DFT results

Task: estimate the LDA result for Ti₃PtSi₄ (Pm, monoclinic) (remark: doubtful: it includes the strain energy of another functional's geometry).
Answer: E_f -0.66 eV atom⁻¹

Q: What does PET-OMAD-S (machine-learned potential) give for Si₃C₂Ge (I-4m2, tetragonal)?
A: The E_f is 0.11 eV atom⁻¹.

Task: estimate the LDA result for molybdenum monocarbide (MoC) (P6₃mc, hexagonal).
Answer: E_f 0.15 eV atom⁻¹
Experiment gives MoC (phase not stated) a formation enthalpy of -28.5 kJ/mol (298.15 K).

Task: estimate the PBEsol result for SiGe₅ (I-4m2, tetragonal).
Answer: E_f 0.01 eV atom⁻¹

Task: estimate the PBE result for ScYSi2O7 (C2).
Answer: E_f -3.19 eV atom⁻¹

Task: estimate the SCAN result for Hf4S7Se (Pm) (remark: doubtful: it includes the strain energy of another functional's geometry).
Answer: E_f -1.76 eV atom⁻¹

Q: What does PET-OMat-S (machine-learned potential) give for KBeSb (P6₃mc, hexagonal)?
A: The E_f is -0.13 eV atom⁻¹.

Q: What does PBEsol give for Sn₂GeSi (P-4m2, tetragonal)?
A: The E_f is 0.08 eV atom⁻¹.